{"formula": "α-cristobalite SiO2(101) with 4.9 single silanols per nm²", "case": "C atom (in C5H7NiO2; bonded to O and 2 C; one of 2 alike) of the adsorbed product of the step O-H* + Ni(acac)2 → O-Ni(acac)* + Hacac, coverage 0.61 per nm²", "xc": "HSE06 ΔSCF on r2SCAN+rVV10 geometries", "remark": "not checked against measurements; the product may have lower forms", "core-level C 1s binding-energy shift (relative to C bonded to O and 2 C in gaseous Ni(acac)2) [eV]": 0.72}
{"formula": "adsorbate-free Mo (110) facet", "case": "surface Mo atom (bonded to 10 Mo, and to 2 C of the adsorbate; 0.2 Å above the adsorbate-free surface's top heavy atom; one of 2 alike) beside intact adsorbed MgCp2, coverage 0.89 per nm²", "xc": "r2SCAN on r2SCAN+rVV10 geometries", "remark": "partly dissociated, with a bond stretched by over 18%", "Mo Bader charge (ground state) [e]": 0.20, "Bader charge on Mo in the core-hole state, including the charge of the hole [e]": -0.25, "max–min spread in initial-state Mo 3d5/2 chemical shifts among like atoms [eV]": 0.07}